When H10B2N2 in Pc is calculated with r²SCAN+rVV10 shifted to the HSE06 gap, the refractive index at 589 nm (at 54° from c) is 1.57, the refractive index at 589 nm (along b) is 1.61 and the refractive index at 589 nm (at 23° from a) is 1.62.

We ran r²SCAN+rVV10 shifted to the HSE06 gap on potassium silver yttrium bromide (KAgYBr6) in C2 and found that its refractive index at 589 nm (along b) is 1.72, its refractive index at 589 nm (at 16° from a) is 1.71 and its refractive index at 589 nm (at 21° from c) is 2.07.

When barium copper bromide (Ba2CuBr6) in P21/c is calculated with r²SCAN+rVV10 shifted to the HSE06 gap, the refractive index at 589 nm (along b) is 1.99, the refractive index at 589 nm (at 17° from a) is 2.11 and the refractive index at 589 nm (at 17° from c) is 2.27.

We ran r²SCAN+rVV10 shifted to the HSE06 gap on rubidium thallium gallium iodide (RbTlGa2I4) in P2/m and found that its refractive index at 589 nm (nearly perpendicular to the ab plane) is 2.52, its refractive index at 589 nm (at 6° from a) is 2.53 and its refractive index at 589 nm (along b) is 2.54.

We ran r²SCAN+rVV10 shifted to the HSE06 gap on BaSr(CN2)I2 in Cm and found that its refractive index at 589 nm (along b) is 1.88, its refractive index at 589 nm (at 20° from c) is 1.91 and its refractive index at 589 nm (at 14° from a) is 2.13.

We ran r²SCAN+rVV10 shifted to the HSE06 gap on bismuth mercury indium sulfide (BiHgInS4) in Imma and found that its refractive index at 589 nm (along a) is 3.52, its refractive index at 589 nm (along b) is 3.33 and its refractive index at 589 nm (along c) is 3.42.

We ran r²SCAN+rVV10 shifted to the HSE06 gap on strontium gallium bromide (SrGa2Br6) in R3 and found that its refractive index at 589 nm (across c) is 1.93 and its refractive index at 589 nm (along c) is 1.92.

We ran r²SCAN+rVV10 shifted to the HSE06 gap on rubidium aluminum sulfide (Rb4Al2S5) in Pna21 and found that its refractive index at 589 nm (along a) is 1.94, its refractive index at 589 nm (along b) is 1.93 and its refractive index at 589 nm (along c) is 1.96.

We ran r²SCAN shifted to the HSE06 gap on RbKBiF6 in P-31c and found that its refractive index at 589 nm (across c) is 1.50 and its refractive index at 589 nm (along c) is 1.48.

When calcium magnesium zinc oxide (CaMg14ZnO16) in Pmmm is calculated with r²SCAN shifted to the HSE06 gap, the refractive index at 589 nm (along a) is 1.75, the refractive index at 589 nm (along b) is 1.74 and the refractive index at 589 nm (along c) is 1.74.

When potassium tin antimonide (K5SnSb3) in P21/c is calculated with r²SCAN+rVV10 shifted to the HSE06 gap, the refractive index at 589 nm (at 56° from c) is 2.60, the refractive index at 589 nm (along b) is 2.64 and the refractive index at 589 nm (at 25° from a) is 3.34.

When C11H10AgN3O3 in P2/c is calculated with r²SCAN+rVV10 shifted to the HSE06 gap, the refractive index at 589 nm (along b) is 1.78, the refractive index at 589 nm (at 12° from a) is 1.85 and the refractive index at 589 nm (at 16° from c) is 1.92.

When potassium sodium iron oxide (K2Na4Fe2O5) in P42/mnm is calculated with r²SCAN+U shifted to the HSE06 gap, the refractive index at 589 nm (across c) is 1.85 and the refractive index at 589 nm (along c) is 1.81.

When Ni(O2)2F2 in Pca21 is calculated with r²SCAN+rVV10 shifted to the HSE06 gap, the refractive index at 589 nm (along a) is 1.93, the refractive index at 589 nm (along b) is 1.66 and the refractive index at 589 nm (along c) is 1.89.

We ran r²SCAN+rVV10 shifted to the HSE06 gap on lithium cerium yttrium telluride (Li2CeYTe4) in P2/m and found that its refractive index at 589 nm (perpendicular to the bc plane) is 2.78, its refractive index at 589 nm (along b) is 2.92 and its refractive index at 589 nm (along c) is 2.92.

When Li3FeV(PO4)2F2 in P-1 is calculated with r²SCAN+U shifted to the HSE06 gap, the refractive index at 589 nm (at 13° from c) is 1.65, the refractive index at 589 nm (at 37° from b) is 1.72 and the refractive index at 589 nm (at 39° from a) is 1.79.

When cesium strontium niobium oxide (CsSr2Nb3O10) in P4/mmm is calculated with r²SCAN shifted to the HSE06 gap, the refractive index at 589 nm (across c) is 2.08 and the refractive index at 589 nm (along c) is 2.12.

We ran r²SCAN+rVV10 shifted to the HSE06 gap on barium silver indium phosphide (BaAgInP2) in C2/m and found that its refractive index at 589 nm (along b) is 3.67, its refractive index at 589 nm (at 22° from a) is 3.75 and its refractive index at 589 nm (at 13° from c) is 3.87.

We ran r²SCAN+rVV10 shifted to the HSE06 gap on C14H13BrO3 in P-1 and found that its refractive index at 589 nm (at 41° from c) is 1.62, its refractive index at 589 nm (at 19° from a) is 1.80 and its refractive index at 589 nm (at 31° from b) is 1.86.

When Cs2CdV2O6Cl2 in Cm is calculated with r²SCAN shifted to the HSE06 gap, the refractive index at 589 nm (at 7° from a) is 1.83, the refractive index at 589 nm (along b) is 1.90 and the refractive index at 589 nm (nearly perpendicular to the ab plane) is 1.92.

When PdTe2O5 in C2/c is calculated with r²SCAN+rVV10 shifted to the HSE06 gap, the refractive index at 589 nm (at 3° from c) is 2.34, the refractive index at 589 nm (along b) is 2.36 and the refractive index at 589 nm (nearly perpendicular to the bc plane) is 2.36.

When copper titanium oxide (CuTiO3) in P-1 is calculated with r²SCAN shifted to the HSE06 gap, the refractive index at 589 nm (at 59° from a) is 2.16, the refractive index at 589 nm (at 18° from c) is 2.35 and the refractive index at 589 nm (at 29° from b) is 2.47.

When potassium cobalt iridium sulfide (K4CoIr3S8) in R-3m is calculated with r²SCAN shifted to the HSE06 gap, the refractive index at 589 nm (across c) is 3.49 and the refractive index at 589 nm (along c) is 2.57.

When CsSrGaF6 in P312 is calculated with r²SCAN shifted to the HSE06 gap, the refractive index at 589 nm (across c) is 1.40 and the refractive index at 589 nm (along c) is 1.39.

We ran r²SCAN+U+rVV10 shifted to the HSE06 gap on Tl2AgVCl6 in C2/m and found that its refractive index at 589 nm (at 4° from a) is 2.02, its refractive index at 589 nm (along b) is 2.02 and its refractive index at 589 nm (nearly perpendicular to the ab plane) is 2.08.

We ran r²SCAN shifted to the HSE06 gap on BaMg3TiN4 in Cm and found that its refractive index at 589 nm (along b) is 2.42, its refractive index at 589 nm (perpendicular to the ab plane) is 2.47 and its refractive index at 589 nm (along a) is 2.55.

We ran r²SCAN shifted to the HSE06 gap on Rb6Si10O23 in Amm2 and found that its refractive index at 589 nm (along a) is 1.53, its refractive index at 589 nm (along b) is 1.54 and its refractive index at 589 nm (along c) is 1.54.

We ran r²SCAN+U+rVV10 shifted to the HSE06 gap on Cs2MoBr2F4 in I4/mmm and found that its refractive index at 589 nm (across c) is 1.71 and its refractive index at 589 nm (along c) is 1.91.

When RaLa2Cr2TiO9 in Cmmm is calculated with r²SCAN+U shifted to the HSE06 gap, the refractive index at 589 nm (along a) is 2.33, the refractive index at 589 nm (along b) is 2.36 and the refractive index at 589 nm (along c) is 2.32.

We ran r²SCAN+U shifted to the HSE06 gap on Na2Mn(SeO4)2·2H2O in P21/c and found that its refractive index at 589 nm (along b) is 1.67, its refractive index at 589 nm (at 35° from c) is 1.67 and its refractive index at 589 nm (at 51° from a) is 1.69.

We ran r²SCAN shifted to the HSE06 gap on lithium silver plutonium chloride (Li2AgPuCl6) in R3 and found that its refractive index at 589 nm (across c) is 1.77 and its refractive index at 589 nm (along c) is 1.76.

We ran r²SCAN+rVV10 shifted to the HSE06 gap on C12H15N3S2 in Cc and found that its refractive index at 589 nm (at 53° from a) is 1.77, its refractive index at 589 nm (along b) is 1.81 and its refractive index at 589 nm (at 35° from c) is 2.08.